[LDA+SOC] D019 WCo3 in P63/mmc: magnetic moment per atom = 0.15 Bohr magnetons per atom
[LDA] AlAg₃ in R3̄m, rhombohedral (remark: doubtful): DOS near EF (about ±0.2 eV) = 0.258 states/eV per atom, mean Fermi speed = 10.16 10⁵ m/s
[r²SCAN+rVV10] Pt₃CoFe₂ in P2/m, monoclinic: atomic volume = 13.6 A^3/atom
[HSE06] MoW₂Nb₂Ta in Amm2, orthorhombic: computed E_gap = 0.00 eV
[TM] Al₄NPAs₂ in P4̄2m, tetragonal, (001) biaxial strain, ε = +1% (remark: doubtful: the gap is so narrow that the bands may be crossed or inverted): computed smallest direct gap = 0.152 eV
[PET-OMAD-S (machine-learned potential)] TlBa₂SbO₆ in I4/m, tetragonal, pressurized to 12 GPa (remark: without LO-TO splitting): highest optical phonon frequency at Γ = 756 cm^-1
[rVV10] Sb₃S₂ in I4/mmm, tetragonal: E_form = 0.07 eV/atom
[HSE06] Pb₂SrBr₅Cl in Cm, monoclinic, using the CaPb₂Br₅Cl cell parameters: computed E_gap = 4.30 eV
[PET-OMAD-S (machine-learned potential)] Sr2FeH6 in Fm-3m: atomic volume = 11.0 A^3/atom
[PBEsol] InGa4As4Sb in Cm: atomic volume = 24.8 A^3/atom
[r²SCAN+rVV10] KAgZn3S4 in Cm: CBM effective mass = 0.24 mₑ
[DD-r²SCANH] HgCs₂SiSe₄ in I4̄, tetragonal: computed smallest direct gap = 2.938 eV
[HSE06] Cr2PdNi3P3 in Amm2: magnetic moment per atom = 0.60 Bohr magnetons per atom
[r²SCAN] Zn₂Cd₂S₃Te in R3m, rhombohedral, under biaxial strain of -3% in the (0001) plane, other dimensions fixed: lowest zone-center optical phonon frequency (negative if imaginary) = 13.28 cm^-1
[HSE06] AgSrSi₃ in I4mm, tetragonal, under biaxial strain of +2.4% in the (110) plane, other dimensions fixed (remark: without LO-TO splitting): highest optical phonon frequency at Γ = 334 cm^-1
[DD-r²SCANH] MgCN₂ in R3̄m, rhombohedral: computed smallest direct gap = 7.341 eV